We ran HSE06 on monoclinic AlTa2W5 intermetallic (Pm) and found that its density of states within about 0.2 eV of the Fermi level is 0.447 states/eV per atom. When tetragonal ZrNbV2N4 (zirconium niobium vanadium nitride) (P4/mmm) is calculated with PBEsol, the density of states within about 0.2 eV of the Fermi level is 0.739 states/eV per atom, the spin polarisation near the Fermi level is 18.95 % and the largest spin moment on one atom is 0.445 μB. We ran r2SCAN on hexagonal Mg3Y3AuSi2 (magnesium yttrium gold silicide) (P-62m) and found that its density of states within about 0.2 eV of the Fermi level is 0.242 states/eV per atom, its shear modulus (Hill average) is 55.98 GPa, its Young's modulus (Hill average) is 135.7 GPa, its elastic constant C11 is 142.9 GPa, its elastic constant C12 is 30.71 GPa and its elastic constant C13 is 58.73 GPa. When tetragonal Mn2Zn2N (manganese zinc nitride) (P4/mmm) (keeping the Mn2Cu2N lattice) is calculated with r2SCAN, the density of states within about 0.2 eV of the Fermi level is 0.433 states/eV per atom, the spin polarisation near the Fermi level is -8.28 % and the largest spin moment on one atom is 3.597 μB.